Ag3Sb [Pmmn] | r2SCAN (remark: metallic, and in good metals electrons carry most of the heat) | bulk-to-shear modulus ratio: 4.37 | longitudinal speed of sound: 3.39 km/s | sound velocity v_T (shear mode): 1.42 km/s | average elastic wave velocity v_m: 1.61 km/s | Debye temperature: 178 K | minimum lattice thermal conductivity: 0.48 W m-1 K-1
orthorhombic Y3CuZn2 [Cmmm, orthorhombic] | r2SCAN | mean atoms-in-molecules (AIM) charge on Y: 1.49 e | mean atoms-in-molecules (AIM) charge on Cu: -1.61 e | mean atoms-in-molecules (AIM) charge on Zn: -1.43 e